Simulation summary

YScGe4 (No. 13) by HISS (remark: doubtful: it includes the strain energy of another functional's geometry) -> ΔE_mix vs. I41/amd YGe2 and I41/amd ScGe2 19.33 meV atom⁻¹
YSc3Ge8 (No. 21) by HSE (remark: doubtful: the cell and its end members may not have kept one structure) -> ΔE_mix vs. I41/amd YGe2 and I41/amd ScGe2 13.99 meV atom⁻¹